crystal	space group	case	theory	remark	result
CdHgSe2	P-4m2	-	Stillinger-Weber (force field)	-	energy per atom referenced to the P3m1 structure -0.05 meV atom⁻¹
trigonal AgPrH2	P-3m1, no. 164	at 1.5 gigapascals	LDA (VWN)	-	magnetic moment per atom 0.51 μB/atom
hexagonal GaS	P63/mmc, no. 194	NiAs-type input structure	r2SCAN	doubtful: it includes the strain energy of another functional's geometry	energy per atom referenced to the P63/mmc structure 359.1 meV atom⁻¹
tetragonal Zr3HfO8	P4/mmm, no. 123	at 1.5 gigapascals	r2SCAN+SOC	-	hole conductivity effective mass (directional harmonic mean) 0.719 m0
orthorhombic SnSi2Ge3	Imm2, no. 44	uniaxial strain ∥ [010]: -2%	GFN1-xTB (tight binding)	-	lowest Γ-point phonon frequency excluding acoustic modes (imaginary reported as negative) 49.78 cm-1
trigonal CsRbSnF6	P3m1, no. 156	+2% (10-10) biaxial strain, out-of-plane dimension fixed	PBE0@PBE	-	calculated E_gap 8.55 eV
trigonal Ni2CoAl	P3m1, no. 156	at 2.5 gigapascals	BLYP	-	calculated E_gap 0.00 eV
rhombohedral Cu4Sn2SiGeO12	R3, no. 146	-	MACE-MPA-0 (machine-learned potential)	without LO-TO splitting	ω_max(Γ) 648 cm-1
rhombohedral Ni3Cu3Sn2	R3m, no. 160	at 3 gigapascals	PBEsol	-	calculated E_gap 0.00 eV
rhombohedral PdO8ICl	R3, no. 146	-	HSE06	-	calculated E_gap 0.00 eV
monoclinic Nb2WCN2	Cm, no. 8	-	SevenNet-l3i5 (machine-learned potential)	-	formation energy -0.59 eV/atom
orthorhombic Ti2CdSi	Pmmm, no. 47	-	PBEsol	-	DOS within ~0.2 eV of EF 0.914 states/eV per atom; average electron speed at the Fermi level 2.409 10⁵ m/s
orthorhombic ScTaV2Re2	Imm2, no. 44	at 4 gigapascals	PBEsol	-	a-axis length 5.051 Å; lattice constant b 5.127 Å; c 7.166 Å; ρ_calc 12.53 g/cm^3; average nearest-neighbor distance ⟨dNN⟩ 2.674 Å; shortest Re nearest-neighbour distance 2.538 Å
orthorhombic PbZrO3	Amm2, no. 38	uniaxial strain ∥ [010]: -0.75%	PBEsol	-	calculated E_gap 2.59 eV
cubic BiI	F-43m, no. 216	-	vdW-DF-cx	doubtful: it includes the strain energy of another functional's geometry	relative energy E_rel vs. the C2/m (form 1) polymorph 927.3 meV atom⁻¹
tetragonal CdZnO2	P4/nmm, no. 129	with the lattice vectors of SnZnO2	LDA	-	calculated E_gap 0.00 eV